According to HSEsol, the (110) surface of rock-salt SrTe (Fm-3m) (4.7 Å film) has an ionization potential of 5.17 eV.